Cd2ZnS3 in P63mc by rVV10 -> calculated widest gap near the Fermi level 1.057 eV, calculated gap between filled and empty levels 1.057 eV
diamond (C), (111) facet, 8.2-Å-thick slab passivated with hydrogen by hybrid DFT (HSE06) -> calculated smallest direct gap 3.567 eV; vs measured: bulk C (diamond, Fd-3m): smallest direct gap = 7.3 eV
Bi1 Ca1 in #194, (10-10) facet, 4.2 Å thick by DFT (r2SCAN) -> mean distance to the nearest neighbour 3.153 Å, distance between the film's outermost nuclei 2.132 Å, shortest distance between two atoms 3.153 Å
Li2 Ra1 Se4 Sn1 in #121, (100) facet, 10.7 Å thick by SCAN -> ionization energy 6.13 eV